At the PBEsol level, Mn<sub>2</sub>Ag<sub>2</sub>AsS<sub>6</sub> in C2/m, #12 (remark: not the ground state; without LO-TO splitting) shows a highest zone-center phonon frequency of 396 cm⁻¹.
According to r2SCAN, MnFe4Ni in Amm2 (remark: doubtful; without LO-TO splitting) has a highest zone-center phonon frequency of 335 cm⁻¹.
At the PBEsol level, CaNi4Si2 in P42/mnm (remark: without LO-TO splitting) shows a highest zone-center phonon frequency of 391 cm⁻¹.
At the PBEsol level, Sc<sub>4</sub>Pt<sub>2</sub>AuAg in R-3m, #166 (remark: without LO-TO splitting) shows a highest zone-center phonon frequency of 239 cm⁻¹.
According to PBEsol, Au<sub>2</sub>In<sub>6</sub>Sn in P-3m1, #164 (remark: without LO-TO splitting) has a highest zone-center phonon frequency of 130 cm⁻¹.
At the PBEsol level, Au<sub>3</sub>Ag<sub>6</sub>In<sub>2</sub> in C2/m, #12 (remark: without LO-TO splitting) shows a highest zone-center phonon frequency of 157 cm⁻¹.
At the MACE-MPA-0 (machine-learned potential) level, SrRhAs in P2<sub>1</sub>3, #198 (remark: without LO-TO splitting) shows a highest zone-center phonon frequency of 240 cm⁻¹.
At the PET-OMat-S (machine-learned potential) level, MnNi<sub>3</sub>Ga<sub>2</sub> in P-3m1, #164 (remark: without LO-TO splitting) shows a highest zone-center phonon frequency of 249 cm⁻¹.
According to PBEsol, Y<sub>2</sub>IrNi in P2<sub>1</sub>/m, #11 (remark: without LO-TO splitting) has a highest zone-center phonon frequency of 193 cm⁻¹.
According to rVV10, Zr<sub>3</sub>NbS<sub>8</sub> in R-3m, #166 (remark: without LO-TO splitting) has a highest zone-center phonon frequency of 328 cm⁻¹.
According to MACE-MPA-0 (machine-learned potential), MgBeSn<sub>2</sub>As<sub>4</sub> in I-4, #82 (remark: without LO-TO splitting) has a highest zone-center phonon frequency of 480 cm⁻¹.
At the PBEsol level, RbLiRhF<sub>6</sub> in P312, #149 (remark: without LO-TO splitting) shows a highest zone-center phonon frequency of 596 cm⁻¹.
According to LDA, Cs2PdS2 in Immm (remark: without LO-TO splitting) has a highest zone-center phonon frequency of 329 cm⁻¹.
According to Stillinger-Weber (force field), Cd2HgS2Se in Imm2 (remark: without LO-TO splitting) has a highest zone-center phonon frequency of 372 cm⁻¹.
At the PBEsol level, SrPdCuGe2 in I-4m2 (remark: without LO-TO splitting) shows a highest zone-center phonon frequency of 214 cm⁻¹.
At the MACE-MPA-0 (machine-learned potential) level, Ir2CoZn in R3m (remark: without LO-TO splitting) shows a highest zone-center phonon frequency of 228 cm⁻¹.
According to PBEsol, MnPdS<sub>2</sub> in R-3m, #166 (remark: doubtful: it relaxed to a cell whose proportions differ from the given one's by over 8%; without LO-TO splitting) has a highest zone-center phonon frequency of 442 cm⁻¹.
According to SevenNet-l3i5 (machine-learned potential), Rh<sub>6</sub>NiAl<sub>5</sub> in Cmmm, #65 (remark: without LO-TO splitting) has a highest zone-center phonon frequency of 385 cm⁻¹.
At the PET-OMat-S (machine-learned potential) level, ScFeSi in P4/nmm (remark: without LO-TO splitting) shows a highest zone-center phonon frequency of 394 cm⁻¹.
According to PBEsol, Ir<sub>5</sub>Pt in P4/mmm, #123 (remark: without LO-TO splitting) has a highest zone-center phonon frequency of 197 cm⁻¹.
According to PBEsol, Y<sub>2</sub>LuScO<sub>6</sub> in P-6m2, #187 (remark: without LO-TO splitting) has a highest zone-center phonon frequency of 648 cm⁻¹.
According to PBEsol, HfMoSi in P-62m, #189 (remark: without LO-TO splitting) has a highest zone-center phonon frequency of 414 cm⁻¹.
At the PBEsol level, Sr<sub>2</sub>AuCu in P2<sub>1</sub>/m, #11 (remark: without LO-TO splitting) shows a highest zone-center phonon frequency of 142 cm⁻¹.
According to SevenNet-0 (machine-learned potential), LaAgGa<sub>2</sub>Al in I-4m2, #119 (remark: without LO-TO splitting) has a highest zone-center phonon frequency of 206 cm⁻¹.
At the PET-OMAD-S (machine-learned potential) level, KLiTlSb in R3m, #160 (remark: without LO-TO splitting) shows a highest zone-center phonon frequency of 353 cm⁻¹.
According to PBEsol, Mo<sub>2</sub>Ru<sub>3</sub>Ni in P3m1, #156 (remark: without LO-TO splitting) has a highest zone-center phonon frequency of 257 cm⁻¹.
At the rVV10 level, BiIn<sub>3</sub>Te<sub>6</sub> in P2<sub>1</sub>/m, #11 (remark: without LO-TO splitting) shows a highest zone-center phonon frequency of 170 cm⁻¹.
At the SevenNet-l3i5 (machine-learned potential) level, Ru<sub>4</sub>RhAl<sub>5</sub> in P4/m, #83 (remark: without LO-TO splitting) shows a highest zone-center phonon frequency of 343 cm⁻¹.
According to PBEsol, NaYTl<sub>2</sub>Cl<sub>6</sub> in R-3, #148 (remark: without LO-TO splitting) has a highest zone-center phonon frequency of 272 cm⁻¹.
According to PET-OMAD-S (machine-learned potential), W<sub>2</sub>B<sub>3</sub> in Imm2, #44 (remark: without LO-TO splitting) has a highest zone-center phonon frequency of 818 cm⁻¹.
According to PET-OMat-S+D3(BJ) (machine-learned potential), ordered Mg<sub>0.2</sub>Cd<sub>0.6</sub>Zn<sub>0.2</sub>Te in R3m, #160 (remark: without LO-TO splitting) has a highest zone-center phonon frequency of 273 cm⁻¹.
According to EAM (force field), CoNiCu<sub>2</sub> in P-6m2, #187 (remark: without LO-TO splitting) has a highest zone-center phonon frequency of 289 cm⁻¹.